First-principles data

According to HSE12, Pb3CdSe4 [C2/m] (-2.25% biaxial strain in the (010) plane) has a computed smallest valence-to-conduction band gap at the same k-point of 1.453 eV.
According to QSGW, Sc2AlN3 [I4/mmm, no. 139] has a computed smallest valence-to-conduction band gap at the same k-point of 1.972 eV.